First-principles data

layered hexagonal (held flat) AlN with Mg on 8.33% of the cation sites and Si on 8.33% of the cation sites, stress-free, one quasi-random Al40Mg4Si4N48 cell / r²SCAN+rVV10 (remark: not checked against measurements) / relative energy with respect to the wurtzite phase 211.7 meV per formula unit
zinc blende GaN with B on 6.25% of the cation sites, stress-free, one quasi-random Ga45B3N48 cell / HSE06 on r²SCAN+rVV10 geometries (remark: not checked against measurements) / relative energy with respect to the wurtzite phase 17.2 meV per formula unit
layered hexagonal (held flat) GaN with Ge on 6.25% of the cation sites and compensating vacancies on 2.08% of the cation sites, stress-free, one quasi-random Ga44Ge3N48 cell / r²SCAN+rVV10 (remark: not checked against measurements) / relative energy with respect to the wurtzite phase 451.7 meV per formula unit
GaN in the flat-layer P6_3/mmc-type hexagonal structure (planarity imposed), with Zn on 33.3% and Ta on 16.7% of cation sites, zero stress, one Ga24Zn16Ta8N48 special quasirandom structure (SQS) / PBEsol (remark: not checked against measurements) / relative energy with respect to the wurtzite phase 195.5 meV per formula unit
planar-constrained layered hexagonal phase of Al0.67Sc0.33N with 8.33% of the cations replaced by Ca and 8.33% of the anions by O, zero stress, one Al28Sc16Ca4N44O4 special quasirandom structure (SQS) / LDA (remark: not checked against measurements) / relative energy with respect to the wurtzite phase 55.1 meV per formula unit
In-doped layered hexagonal AlN (8.33% of cation sites, layers held flat), zero stress, one Al44In4N48 special quasirandom structure (SQS) / PBEsol (remark: not checked against measurements) / relative energy with respect to the wurtzite phase 233.7 meV per formula unit
zb-AlN:Er with Er on 25% of cation sites, zero stress, one Al36Er12N48 special quasirandom structure (SQS) / LDA (remark: not checked against measurements) / relative energy with respect to the wurtzite phase 106.3 meV per formula unit
rock salt AlN with Sc on 16.7% of the cation sites, stress-free, one quasi-random Al40Sc8N48 cell / r²SCAN (remark: the same calculation in r2SCAN+rVV10 missed its lab check) / relative energy with respect to the wurtzite phase 238.3 meV per formula unit
GaN in the flat-layer P6_3/mmc-type hexagonal structure (planarity imposed), with Zn on 12.5% and Ti on 12.5% of cation sites, zero stress, one Ga36Zn6Ti6N48 special quasirandom structure (SQS) / PBEsol (remark: not checked against measurements) / relative energy with respect to the wurtzite phase 311.3 meV per formula unit
NaCl-type ZnO with Ca substituting 50% of the cations, zero stress, one Zn24Ca24O48 special quasirandom structure (SQS) / r²SCAN+rVV10 (remark: this method missed its lab check) / relative energy with respect to the wurtzite phase -65.6 meV per formula unit
NaCl-type Al0.75Sc0.25N with Y substituting 4.17% of the cations, zero stress, one Al34Sc12Y2N48 special quasirandom structure (SQS) / HSE06 on r²SCAN+rVV10 geometries (remark: the same calculation in r2SCAN+rVV10 missed its lab check) / relative energy with respect to the wurtzite phase 195.8 meV per formula unit
NaCl-type AlN with Lu substituting 50% of the cations, zero stress, one Al24Lu24N48 special quasirandom structure (SQS) / PBEsol (remark: the same calculation in r2SCAN+rVV10 missed its lab check) / relative energy with respect to the wurtzite phase 97.2 meV per formula unit
NaCl-type Al0.67Sc0.33N with B substituting 8.33% of the cations, zero stress, one Al28Sc16B4N48 special quasirandom structure (SQS) / r²SCAN+rVV10 (remark: this method missed its lab check) / relative energy with respect to the wurtzite phase 161.5 meV per formula unit
NaCl-type Al0.83Sc0.17N with In substituting 2.08% of the cations, zero stress, one Al39Sc8InN48 special quasirandom structure (SQS) / HSE06 on r²SCAN+rVV10 geometries (remark: the same calculation in r2SCAN+rVV10 missed its lab check) / relative energy with respect to the wurtzite phase 228.3 meV per formula unit
NaCl-type ZnO with Mg substituting 41.7% of the cations, zero stress, one Zn28Mg20O48 special quasirandom structure (SQS) / LDA (remark: the same calculation in r2SCAN+rVV10 missed its lab check) / relative energy with respect to the wurtzite phase 8.6 meV per formula unit
zinc blende GaN with Be on 8.33% of the cation sites and O on 8.33% of the anion sites, stress-free, one quasi-random Ga44Be4N44O4 cell / LDA (remark: not checked against measurements) / relative energy with respect to the wurtzite phase 4.1 meV per formula unit
rocksalt AlN with O on 6.25% of the anion sites and compensating vacancies on 2.08% of the cation sites, fully relaxed Al47N45O3 supercell / PBEsol (remark: the same calculation in r2SCAN+rVV10 missed its lab check) / relative energy with respect to the wurtzite phase 201.4 meV per formula unit
zinc blende GaN co-doped with 4.17% Mg and 4.17% Si on the cation sites, zero stress, one Ga44Mg2Si2N48 special quasirandom structure (SQS) / r²SCAN (remark: not checked against measurements) / relative energy with respect to the wurtzite phase 21.6 meV per formula unit
layered hexagonal polymorph of Al0.75Sc0.25N (kept unbuckled) with zinc on 6.25% of the metal sites and 2.08% of the nitrogen sites vacant for charge balance, zero stress, one Al33Sc12Zn3N47 special quasirandom structure (SQS) / HSE06 on r²SCAN+rVV10 geometries (remark: not checked against measurements) / relative energy with respect to the wurtzite phase 109.1 meV per formula unit
NaCl-type Al0.83Sc0.17N with Y substituting 8.33% of the cations, zero stress, one Al36Sc8Y4N48 special quasirandom structure (SQS) / HSE06 on r²SCAN+rVV10 geometries (remark: the same calculation in r2SCAN+rVV10 missed its lab check) / relative energy with respect to the wurtzite phase 231.6 meV per formula unit
zinc blende GaN co-doped with 8.33% Zn and 8.33% Ti on the cation sites, zero stress, one Ga40Zn4Ti4N48 special quasirandom structure (SQS) / r²SCAN+rVV10 (remark: not checked against measurements) / relative energy with respect to the wurtzite phase -0.2 meV per formula unit
rock salt AlN with Ca on 4.17% of the cation sites and V on 2.08% of the cation sites, stress-free, one quasi-random Al45Ca2VN48 cell / r²SCAN (remark: the same calculation in r2SCAN+rVV10 missed its lab check) / relative energy with respect to the wurtzite phase 343.3 meV per formula unit
rock salt AlN with Nd on 8.33% of the cation sites, stress-free, one quasi-random Al44Nd4N48 cell / PBEsol (remark: the same calculation in r2SCAN+rVV10 missed its lab check) / relative energy with respect to the wurtzite phase 323.9 meV per formula unit
layered hexagonal (held flat) ZnO with Na on 4.17% of the cation sites and Sc on 4.17% of the cation sites, stress-free, one quasi-random Zn44Na2Sc2O48 cell / PBEsol (remark: not checked against measurements) / relative energy with respect to the wurtzite phase 94.0 meV per formula unit
rock salt Zn0.67Mg0.33O with Be on 16.7% of the cation sites, stress-free, one quasi-random Zn24Mg16Be8O48 cell / r²SCAN (remark: the same calculation in r2SCAN+rVV10 missed its lab check) / relative energy with respect to the wurtzite phase 144.8 meV per formula unit
zb-AlN:Lu with Lu on 33.3% of cation sites, zero stress, one Al32Lu16N48 special quasirandom structure (SQS) / LDA (remark: not checked against measurements) / relative energy with respect to the wurtzite phase 94.5 meV per formula unit
rock salt GaN with Y on 41.7% of the cation sites, stress-free, one quasi-random Ga28Y20N48 cell / r²SCAN+rVV10 (remark: this method missed its lab check) / relative energy with respect to the wurtzite phase 289.2 meV per formula unit
zb-Al0.67Sc0.33N:B with B on 12.5% of cation sites, zero stress, one Al26Sc16B6N48 special quasirandom structure (SQS) / LDA (remark: not checked against measurements) / relative energy with respect to the wurtzite phase 133.3 meV per formula unit
Lu-doped layered hexagonal AlN (25% of cation sites, layers held flat), zero stress, one Al36Lu12N48 special quasirandom structure (SQS) / r²SCAN (remark: not checked against measurements) / relative energy with respect to the wurtzite phase 201.9 meV per formula unit
zinc blende GaN co-doped with 25% Zn and 25% Ti on the cation sites, zero stress, one Ga24Zn12Ti12N48 special quasirandom structure (SQS) / PBEsol (remark: not checked against measurements) / relative energy with respect to the wurtzite phase 18.8 meV per formula unit
zinc blende AlN co-doped with 4.17% Mg and 4.17% Si on the cation sites, zero stress, one Al44Mg2Si2N48 special quasirandom structure (SQS) / PBEsol (remark: not checked against measurements) / relative energy with respect to the wurtzite phase 52.0 meV per formula unit
zb-Al0.83Sc0.17N:Gd with Gd on 12.5% of cation sites, zero stress, one Al34Sc8Gd6N48 special quasirandom structure (SQS) / r²SCAN (remark: not checked against measurements) / relative energy with respect to the wurtzite phase 93.2 meV per formula unit